rev-vdW-DF2 gives CH3C(CH2)CH3 adsorbed on Rh(111) (remark: this method missed its lab check) an adsorption energy (negative if bound) of -1.29 eV and a formation energy (against CH4(g) and H2(g)) of 2.00 eV. r2SCAN predicts that polar orthorhombic (Pca21) ZrO<sub>2</sub> with Ge on 6.25% of the cation sites ((111) film under -2% biaxial strain, one quasirandom Zr<sub>30</sub>Ge<sub>2</sub>O<sub>64</sub> supercell, lowest of the unconstrained polarization-reversal paths found, 32 f.u. reversed) (remark: not checked against measurements; the path passes a structure below both polar states; its saddle is one of uniform reversal) has a switching barrier of 0.1 meV per formula unit. PBEsol predicts that the band of the bend of GeH bonded to Ge and two Si (mixed with the bend of GeH bonded to two Ge and Si; 4 modes per cell) on Si0.5Ge0.5(100)-(2×1), with one H on each dimer atom (1.2 nm² cell) (remark: one random arrangement of the alloy) has a harmonic wavenumber (intensity-weighted mean) of 531 cm-1. r2SCAN+rVV10 predicts that an m-HfO<sub>2</sub> (-111) slab in vacuum (P21/c, 5 cation layers) (surface loading of 5 H<sub>2</sub>O for every 44 Å² of each face) (remark: not checked against measurements; some molecules are loosely bound and turn easily; sensitive to the arrangement of H; the k-mesh can miss a band edge) has an ionisation energy (mean of both faces) of 6.58 eV, an electron affinity (mean of both faces) of 1.92 eV and a calculated band gap (counting any surface states) of 4.66 eV. r2SCAN+rVV10 predicts that the reaction Ru(EtCp)2 → C14H17Ru* + H* (by C-H scission; Ru(EtCp)2 = bis(ethylcyclopentadienyl)ruthenium) at a full inhibitor layer of butanethiol (bound by BuSH → C4H9* + S* + ½ H2; 2.7 per nm²) on bare (110) face of tungsten (1.48 nm² surface unit cell) (remark: not checked against measurements; an unconfirmed saddle; the inhibitors move aside, over an unknown barrier) has a transition-state energy (relative to the separated reactants) of 0.73 eV, an activation barrier (from the adsorbed state) of 1.66 eV and a shift of the transition-state energy by the inhibitor (inhibited less uninhibited surface, each at its best site) of 4.76 eV. LDA on r2SCAN+rVV10 geometries gives a polar o-phase (Pca21) ZrO<sub>2</sub> (101) film with 8 layers of metal ions and vacuum on both sides (polar c axis, Cl⁻ adsorption on the positive face and H⁺ adsorption on the negative face, 1 of each per 37 Å² surface cell) (remark: not checked against measurements) a surface energy (mean of both faces, relative to the crystal and free HCl at 0 K) of 1.23 J/m2, an energy relative to the bulk monoclinic (P21/c) phase and free HCl at 0 K of 395.1 meV per cation, an energy of the crystal that it was cut from relative to the bulk monoclinic (P21/c) phase of 40.1 meV per cation and an energy change from the bare film (per pair of charges put on the faces, taking up HCl, negative if favorable) of -3.683 eV. PBE0-D3(BJ)//ωB97X-D3(BJ) predicts that the gas-phase insertion HfCl4 + SiCl2 → Hf(SiCl3)Cl3 (remark: the same calculation in ωB97M-V missed its lab check on transition metals' reaction enthalpies; the bond is only partly broken in the product) has a reaction enthalpy at 298 K of -53.1 kJ/mol. LAK on r2SCAN geometries gives an O atom (bonded to 3 Ga; 3.00 Å from the defect) at an O vacancy holding one H (charge +1; as H on metal; the missing O was bonded to 1 In and 2 Ga; nearest metals Ga at 1.7 Å, In at 2.2 Å, Ga at 2.4 Å, Ga at 2.7 Å and Ga at 3.5 Å) in amorphous In-Ga-O with In:Ga = 3:1 (remark: such values missed their lab check; a learned potential made the glass) a quadrupole coupling C_Q of ¹⁷O of 6.73 MHz. r2SCAN gives an O atom (bonded to 2 In and 2 Zn; 2.84 Å from the defect) at an O vacancy (charge +2; the missing O was bonded to 2 Ga and 1 Zn; nearest metals Ga at 2.1 Å, Ga at 2.7 Å, Zn at 2.7 Å, Ga at 3.4 Å and Zn at 3.9 Å) in amorphous InGaZnO<sub>4</sub> quenched at 270 K/ps (remark: such values missed their lab check; a learned potential made the glass) a quadrupole coupling C_Q of ¹⁷O of 2.45 MHz and a field-gradient asymmetry η of 0.58. r2SCAN+rVV10 gives sphalerite-structure AlN:(Zn,Zr) with 4.17 at.% Zn and 4.17 at.% Zr relative to all cations (zero stress, one Al<sub>44</sub>Zn<sub>2</sub>Zr<sub>2</sub>N<sub>48</sub> special quasirandom structure (SQS)) (remark: not checked against measurements) a lattice constant a of 4.401 Å. PBEsol predicts that Ge-doped polar orthorhombic (Pca2_1) ZrO<sub>2</sub> with Ge on 6.25% of the cation sites and uncompensated vacancies on 1.56% of the O sites (fully relaxed (zero stress), one Zr<sub>30</sub>Ge<sub>2</sub>O<sub>63</sub> SQS realization, single ferroelectric domain, Voigt axes 1 ∥ long lattice vector and 3 ∥ P counted from fluorite) (remark: not checked against measurements) has a piezoelectric constant d33 of -3.4 pm/V, a piezoelectric constant d31 of -2.7 pm/V, a piezoelectric constant d32 of -3.1 pm/V, a piezoelectric constant d15 of -9.9 pm/V, a piezoelectric constant d24 of 12.8 pm/V and a piezoelectric constant d33,f of a clamped film (along c) of -5.27 pm/V. r2SCAN + Boltzmann transport predicts that hcp Ru(10-10) with one surface Ru vacancy per cell (cut with its top layer 0.78 Å above the next, 92 Å² surface cell) (remark: this method missed its lab check) has a diffuseness 1 - p of electron scattering (share of drift momentum lost, 0 if specular) of 0.690, an added resistivity times thickness per surface of a thick film (averaged over current directions) of 4.66 μΩ cm nm, an added resistivity times thickness per surface of a thick film (current along [1-210]) of 6.06 μΩ cm nm, an added resistivity times thickness per surface of a thick film (current along [0001]) of 3.26 μΩ cm nm, a diffuse-scattering cross-section per defect of 21.7 Å² and a rise in resistivity times thickness over the clean surface's, scaled to one defect per nm² of 1.47 μΩ cm nm. ωB97X-D3(BJ) predicts that the reactant complex for gas-phase oxidative addition of HCl to Co(CO)<sub>3</sub> to give CoHCl(CO)<sub>3</sub> (in the doublet electronic state) has a Cl-H distance (bond that the reaction breaks) of 1.28 Å, a Cl-H Mayer bond order (bond that the reaction breaks) of 0.95, a Co-Cl distance (bond that the reaction forms) of 2.37 Å, a Co-Cl Mayer bond order (bond that the reaction forms) of 0.35, a Co-H distance (bond that the reaction forms) of 2.96 Å and a Co-H Mayer bond order (bond that the reaction forms) of 0.00. r2SCAN+rVV10 predicts that lanthanum-doped wurtzite Zn<sub>0.67</sub>Mg<sub>0.33</sub>O (8.33% of the cation sites) with 4.17% compensating cation vacancies (zero stress, single Zn<sub>26</sub>Mg<sub>16</sub>La<sub>4</sub>O<sub>48</sub> SQS, monodomain state) has a clamped-ion piezoelectric constant e33 of -0.45 C/m², an internal-strain part of the piezoelectric constant e33 of 1.94 C/m² and a clamped-ion elastic constant C33 of 272 GPa. scalar-relativistic r2SCAN predicts that the isolated neutral Li–Pt diatomic system (for the lowest-energy unrestricted determinant found) has a net number of unpaired spins (1.5 Å apart) of 1, a net number of unpaired spins (1.6 Å apart) of 1 and a net number of unpaired spins (1.8 Å apart) of 1. r2SCAN-D4//ωB97X-D3(BJ) predicts that the gas-phase ion-pair formation e⁻ + Ta(NtBu)F2 → Ta(NtBu)F⁺ + F⁻ + e⁻ (remark: not checked against measurements) has a thermochemical threshold energy at 0 K of 10.41 eV.